Computed values

crystal & system & functional & remark & result \\
\hline
amorphous SiO$_{2}$ with 4.1 OH per 100 Å² of surface & reaction O-H* + Hf(OtBu)4 → O-Hf(OtBu)3* + tBuOH (Hf(OtBu)4 = tetrakis(tert-butoxo)hafnium) at a full inhibitor layer of bis(dimethylamino)dimethylsilane (bound by SiMe2(NMe2)2 + H* → SiC4H12N* + C2H7N; 2.1 per nm²), less one molecule per cell,, surface cell area 1.45 nm² & r2SCAN+rVV10 & not checked against measurements; one patch of a glass that a learned potential made; the reference layer relaxed to a lower form; the slab has a lower form & TS energy relative to separated reactants -0.49 eV; reaction energy from the separated reactants to the adsorbed products -0.89 eV; ΔE, separated reactants → separated products -0.57 eV \\
amorphous InGaZnO4 & O atom (bonded to 2 In and 2 Zn; 2.94 Å from the defect) at an O vacancy (charge 0; the missing O was bonded to 1 In, 1 Ga and 1 Zn; nearest metals In at 1.8 Å, Zn at 1.9 Å, Ga at 2.3 Å, In at 2.9 Å and In at 3.5 Å) & HSE06 on r2SCAN geometries & such values missed their lab check; a learned potential made the glass & nuclear quadrupole coupling constant C_Q of ¹⁷O -2.87 MHz \\
cyclo[CCHCH(O)CHCHCH]* + * → cyclo[CCCH(O)CHCHCH]* + H* over Ru(10$\bar{1}$5) & - & RPBE//rev-vdW-DF2 & not checked against measurements & surface reaction energy ΔE, each adsorbate in its own cell -0.36 eV \\
CH$_{2}$CCHC* → CHCCHC* + H* on Ir(111) & - & RPBE//rev-vdW-DF2 & not checked against measurements & surface reaction energy ΔE, each adsorbate in its own cell 0.25 eV \\
amorphous Si$_{3}$N$_{4}$ with surface densities of 4.3 NH$_{2}$ and 4.3 NH per nm² & reaction N-H* + SiH3(NSi2H6) → N-SiH3* + disilazane, surface cell area 1.16 nm² & r2SCAN+rVV10 & one patch of a glass that a learned potential made; the slab has a lower form & H–N separation at the saddle point for the bond that forms 1.62 angstrom; Si–N separation at the saddle point for the bond that forms 1.80 angstrom; N–H separation at the saddle point for the bond that breaks 1.09 angstrom; lower bound on the imaginary frequency of the transition state 157 cm^-1 \\